Calculated properties

LuCuZnAs2 [P3m1] | DFT-PBEsol | density of states within about 0.2 eV of the Fermi energy 0.077 states/eV per atom
CrB-type LaGa | DFT-PBEsol | density of states within about 0.2 eV of the Fermi energy 0.955 states/eV per atom | average band velocity magnitude at E_F 2.352 10⁵ m/s
LaFeSi3 [#107], -4.5% uniaxial strain parallel to [110] | MS-PBEl | density of states within about 0.2 eV of the Fermi energy 0.441 states/eV per atom | energy difference ΔE with respect to the unstrained lattice 21.58 meV/atom | axial stress under uniaxial loading (tensile positive) -9.413 GPa
MnPtCu2 [#123], at 2.5 GPa | mTASK | density of states within about 0.2 eV of the Fermi energy 0.181 states/eV per atom | average band velocity magnitude at E_F 8.697 10⁵ m/s | spin polarization around the Fermi energy -5.36 % | largest single-site spin moment (m_max) 4.308 Bohr magnetons